First-principles data

| compound | space group | case | functional | remark | result |
|---|---|---|---|---|---|
| the reaction cyclo[C(CH3)(SiH2)CHCHCHCH]* → (MeCp)* + SiH2* on Si-terminated PtSi(011) (axes b < a < c) | - | - | harmonic transition-state theory on r2SCAN+rVV10//rev-vdW-DF2 | the same calculation in rev-vdW-DF2 missed its lab check on barriers | log10 of the forward rate constant in s⁻¹ at 200 °C 1.1; log10 of the forward rate constant in s⁻¹ at 300 °C 3.4; log10 of the forward rate constant in s⁻¹ at 400 °C 5.0; log10(k_rev/s⁻¹) at 300 °C, per site at unit coverages 4.3 |
| Ni2Si | Pnma | O migration by the interstitial mechanism, in the fastest direction, along [010], under 1 bar of O2, as if the solution stayed dilute and no compound formed | RPBE + harmonic transition-state theory on rescaled r2SCAN geometries and vibrations | not checked against measurements | base-10 logarithm of the permeability in atoms per meter per second at 100 °C 0.1; base-10 logarithm of the permeability in atoms per meter per second at 400 °C 7.8; base-10 logarithm of the permeability in atoms per meter per second at 800 °C 11.4 |
| the gas-phase reaction Si(iBu)F3 → SiHF3 + Me2C=CH2 | - | - | transition-state theory on r2SCAN-D4//PBE0-D3(BJ) | not checked against measurements | log10(k∞/s⁻¹) at 200 °C -18.7; log10(k∞/s⁻¹) at 300 °C -13.2; log10(k∞/s⁻¹) at 400 °C -9.3 |
| reaction MoH2Cp2* → MoH2(Cp)* + (Cp)* on Mo(110) precovered with 11.4 H per nm² | - | A = 1.75 nm² | r2SCAN+rVV10//rev-vdW-DF2 | the same calculation in rev-vdW-DF2 missed its lab check on clean surfaces' barriers | transition-state level on the energy profile, with the gas-phase reactant as zero -3.75 eV |